{"formula": "a free-standing (110) film of 2 cation layers cut from tetragonal (P42/nmc) HfO2", "case": "indexed on a 3.6 × 3.6 × 5.2 Å cell, with 2 × (O replaced by 2 F) on each face per 26 Å² cell", "xc": "HSE06 on r2SCAN+rVV10 geometries", "remark": "not checked against measurements; the film left that phase as it relaxed, and what it became depends on the search", "excess energy per surface area (mean of both faces, relative to the crystal and free HF and H2O at 0 K) [J/m²]": -1.546, "energy relative to the bulk monoclinic (P21/c) phase and free HF and H2O at 0 K [meV per cation]": -1099.6, "magnitude of the difference between its faces' vacuum levels [eV]": 0.00}
{"formula": "Pca2_1 ZrO2 (101) slab in vacuum (8 cation layers)", "case": "polar axis c, 1×2 cell, with 1 × (F⁻ added on the positive face and O replaced by F on the negative face) per 74 Å² cell", "xc": "LDA on r2SCAN+rVV10 geometries", "remark": "not checked against measurements; includes the effect of the field from its faces' net charge", "excess energy per surface area (mean of both faces, relative to the crystal and free HF and H2O at 0 K) [J/m²]": 1.482, "energy relative to the bulk monoclinic (P21/c) phase and free HF and H2O at 0 K [meV per cation]": 468.8, "energy change from the bare film (per pair of charges put on the faces, taking up HF and giving off H2O, negative if favorable) [eV]": -5.008}